BaZrTiO5 (C2/c), on the lattice of BaZrGeO5 by DFT-PBEsol => strong-absorption onset (α = 10 μm⁻¹) 4.216 eV, spectral reflectance at 589 nm 14.68 %, 589 nm refractive index 2.242, k at 589 nm 0.000, 193 nm refractive index 2.395, k at 193 nm 1.332
pyrite-type titanium dioxide by MS2 => strong-absorption onset (α = 10 μm⁻¹) 2.571 eV, spectral reflectance at 589 nm 30.44 %, 589 nm refractive index 3.461, k at 589 nm 0.006, 193 nm refractive index 2.207, k at 193 nm 1.822; vs experiment: TiO2 (anatase, I41/amd): refractive index 2.6 (at 589 nm, single listed index)
Ga₂Al₃P₅ (Cm), +0.75% uniaxial strain along [100] by DFT-r2SCAN => strong-absorption onset (α = 10 μm⁻¹) 3.437 eV, spectral reflectance at 589 nm 26.95 %, 589 nm refractive index 3.159, k at 589 nm 0.000, 193 nm refractive index 1.584, k at 193 nm 3.044
Cd3HgS4 (R3m), +1% biaxial strain in the (11-20) plane by DFT-HSE06 => strong-absorption onset (α = 10 μm⁻¹) 2.995 eV, spectral reflectance at 589 nm 19.30 %, 589 nm refractive index 2.517, k at 589 nm 0.326, 193 nm refractive index 2.789, k at 193 nm 1.130
Mg₂Ge₅ZnO₈ (P4mm) by DFT-HSE06 => strong-absorption onset (α = 10 μm⁻¹) 3.873 eV, spectral reflectance at 589 nm 16.41 %, 589 nm refractive index 2.362, k at 589 nm 0.000, 193 nm refractive index 2.163, k at 193 nm 1.559
BaZrPbO₅ (C2/c) by DFT-PBEsol => strong-absorption onset (α = 10 μm⁻¹) 2.175 eV, spectral reflectance at 589 nm 23.25 %, 589 nm refractive index 2.804, k at 589 nm 0.377, 193 nm refractive index 1.806, k at 193 nm 0.916
high-pressure clinoenstatite (magnesium metasilicate), +2% biaxial strain in the (100) plane, other dimensions held by DD-RSH-CAM => strong-absorption onset (α = 10 μm⁻¹) 10.03 eV, spectral reflectance at 589 nm 4.490 %, 589 nm refractive index 1.538, k at 589 nm 0.000, 193 nm refractive index 1.615, k at 193 nm 0.000; vs experiment: unstrained MgSiO3 (clinoenstatite): refractive index 1.654 (at 589 nm, single listed index)
HgZn₅S₅Se (P3m1), -0.8% uniaxial strain along [0001] by DFT-HSE06 => strong-absorption onset (α = 10 μm⁻¹) 4.081 eV, spectral reflectance at 589 nm 17.90 %, 589 nm refractive index 2.467, k at 589 nm 0.011, 193 nm refractive index 2.793, k at 193 nm 1.304
As₄Se₂S₃ (C2/c), -3.6% uniaxial strain along [100], other dimensions held by r²SCAN+rVV10 => strong-absorption onset (α = 10 μm⁻¹) 1.805 eV, spectral reflectance at 589 nm 37.31 %, 589 nm refractive index 3.886, 193 nm refractive index 1.954, k at 193 nm 1.852
manganese sulfate (C2/c) by DFT-PBEsol (remark: not the ground state) => strong-absorption onset (α = 10 μm⁻¹) 4.409 eV, spectral reflectance at 589 nm 8.176 %, 589 nm refractive index 1.801, k at 589 nm 0.000, 193 nm refractive index 2.082, k at 193 nm 0.574
MgPb₃S₃Se (R3m), +4.5% biaxial strain in the (0001) plane by DFT-r2SCAN => strong-absorption onset (α = 10 μm⁻¹) 2.226 eV, spectral reflectance at 589 nm 38.83 %, 589 nm refractive index 4.277, 193 nm refractive index 1.081, k at 193 nm 1.568
KLa₂NbO₆ (R3) by DFT-PBEsol => strong-absorption onset (α = 10 μm⁻¹) 4.053 eV, spectral reflectance at 589 nm 14.83 %, 589 nm refractive index 2.252, k at 589 nm 0.000, 193 nm refractive index 2.061, k at 193 nm 1.043
LaBi₂O₄Cl (P4/mmm) by DFT-HSE06 => strong-absorption onset (α = 10 μm⁻¹) 4.199 eV, spectral reflectance at 589 nm 15.53 %, 589 nm refractive index 2.301, k at 589 nm 0.000, 193 nm refractive index 2.769, k at 193 nm 1.256
Li₂AgF₃ (P-3m1), at 3 GPa by LAK (remark: doubtful: the cell isn't fully relaxed) => strong-absorption onset (α = 10 μm⁻¹) 4.426 eV, spectral reflectance at 589 nm 6.692 %, 589 nm refractive index 1.698, k at 589 nm 0.000, 193 nm refractive index 1.597, k at 193 nm 0.595
Cd₂Pb₂Se₃Te (P3m1) by DFT-HSE06 => strong-absorption onset (α = 10 μm⁻¹) 2.320 eV, spectral reflectance at 589 nm 27.76 %, 589 nm refractive index 3.227, k at 589 nm 0.043, 193 nm refractive index 1.433, k at 193 nm 1.942
Na2AlH5 (P4/mmm), +3.6% biaxial strain in the (110) plane by DFT-PBEsol => strong-absorption onset (α = 10 μm⁻¹) 4.469 eV, spectral reflectance at 589 nm 9.943 %, 589 nm refractive index 1.921, k at 589 nm 0.002, 193 nm refractive index 2.136, k at 193 nm 1.767
Cd₂Mg₂Se₃Te (P3m1) by PBE0 => strong-absorption onset (α = 10 μm⁻¹) 3.892 eV, spectral reflectance at 589 nm 16.65 %, 589 nm refractive index 2.378, k at 589 nm 0.022, 193 nm refractive index 2.588, k at 193 nm 1.527
Pb₂LaNbO₆ (C2/m) by DFT-HSE06 => strong-absorption onset (α = 10 μm⁻¹) 4.431 eV, spectral reflectance at 589 nm 15.80 %, 589 nm refractive index 2.319, k at 589 nm 0.000, 193 nm refractive index 2.449, k at 193 nm 1.440
MgPb₅Se₆ (R32) by DFT-r2SCAN => strong-absorption onset (α = 10 μm⁻¹) 2.209 eV, spectral reflectance at 589 nm 33.68 %, 589 nm refractive index 3.719, k at 589 nm 0.403, 193 nm refractive index 1.029, k at 193 nm 1.624
strontium magnesium molybdate (P-1) by DFT-PBEsol => strong-absorption onset (α = 10 μm⁻¹) 2.813 eV, spectral reflectance at 589 nm 19.39 %, 589 nm refractive index 2.574, k at 589 nm 0.000, 193 nm refractive index 2.121, k at 193 nm 0.084
SrGa₂P₂ (P6₃/mmc) by DFT-HSE06 => strong-absorption onset (α = 10 μm⁻¹) 2.533 eV, spectral reflectance at 589 nm 33.08 %, 589 nm refractive index 3.701, k at 589 nm 0.149, 193 nm refractive index 1.605, k at 193 nm 2.609
CsCuC₂ (P4/mmm), on the lattice of RbCuC2 by DFT-PBEsol => strong-absorption onset (α = 10 μm⁻¹) 2.255 eV, spectral reflectance at 589 nm 17.21 %, 589 nm refractive index 2.332, k at 589 nm 0.406, 193 nm refractive index 1.784, k at 193 nm 0.323
Ge2SeTe (Cm) by r²SCAN+rVV10 => strong-absorption onset (α = 10 μm⁻¹) 1.406 eV, spectral reflectance at 589 nm 49.94 %, 589 nm refractive index 5.232, k at 589 nm 1.722, 193 nm refractive index 0.956, k at 193 nm 2.179
B₇N₃Sb₂As₂ (P1) by DFT-PBEsol => strong-absorption onset (α = 10 μm⁻¹) 2.422 eV, spectral reflectance at 589 nm 35.49 %, 589 nm refractive index 3.938, k at 589 nm 0.178, 193 nm refractive index 2.556, k at 193 nm 2.753